Computed values

compound; space group; experiment; method; remark; calculated band gap [eV]
RbBa2Bi2O7; I4mm, #107; -; r2SCAN meta-GGA; -; 0.00
RbMnVO4; P63; -; HSE06 hybrid DFT; -; 3.77
K3Ca2SbO6; C2/m, #12; -; HSE06 hybrid DFT; -; 4.51
Ca4N2Se; Cmcm, #63; -; r2SCAN meta-GGA; -; 1.25
K6CaI8; Fm-3m, #225; -; HSE06 hybrid DFT; -; 5.13
Tl2HgCl2; Cmcm, #63; -; HSE06 hybrid DFT; -; 1.39
RbTcF8; P4/nmm, #129; -; HSE06 hybrid DFT; -; 2.58
Na3AsSe4; I-43m, #217; -; r²SCAN+rVV10; -; 0.84
K2Li2TiS4; P42/mcm; -; r2SCAN meta-GGA; -; 2.52
CsAcCoO4; P21/m, #11; -; HSE06 hybrid DFT; -; 3.17
BaCa4Mg; P4/mmm, #123; -; r2SCAN meta-GGA; -; 0.00
CaLaMgSn; F-43m, #216; -; r2SCAN meta-GGA; -; 0.00
CeNpBr6; C2/m; -; r²SCAN+rVV10; -; 1.09
KNiIrF6; Imma; -; HSE06 hybrid DFT; -; 3.99
CH3ClN4O4; P21/c, #14; -; HSE06 hybrid DFT; -; 6.23
YAlTe2; Pm, #6; -; HSE06 hybrid DFT; -; 0.29
AlN; P42/mnm, #136; AlN (wurtzite, P63mc): band gap = 6.2 eV (300 K, direct); HSE06 hybrid DFT; -; 5.20
ScNb2Zn6; P6/mmm; -; r2SCAN meta-GGA; -; 0.00
Ba6Te3SeS2; C2/m, #12; -; HSE06 hybrid DFT; -; 2.35
Mn3Pd12Zn; P4/mmm, #123; -; r2SCAN meta-GGA; -; 0.00
Y5AlSn2; I4/mcm; -; r2SCAN meta-GGA; -; 0.00
CsEuTaS4; P21/m, #11; -; r²SCAN+rVV10; -; 0.65
La3RuAg; P-1, #2; -; r2SCAN meta-GGA; -; 0.00
K2CdBr3Cl; Immm, #71; -; HSE06 hybrid DFT; -; 3.82
Cu2Co3PdSe8; R3m; -; r2SCAN meta-GGA; -; 0.00
Ho2SiAt2; R-3m, #166; -; HSE06 hybrid DFT; 4f levels left out; 0.37
C7H5CuN5O3; P-1, #2; -; HSE06 hybrid DFT; -; 4.02
Rb2ThBr5Cl; I4mm, #107; -; HSE06 hybrid DFT; -; 5.24
CaCu2O3; Cmmm, #65; -; HSE06 hybrid DFT; -; 3.01
PbGdCuS3; Cmcm, #63; -; HSE06 hybrid DFT; -; 2.49
Li3AgPu2Se6; C2/m, #12; -; r2SCAN meta-GGA; -; 0.23
C12H20Si2; C2221, #20; -; HSE06 hybrid DFT; -; 6.05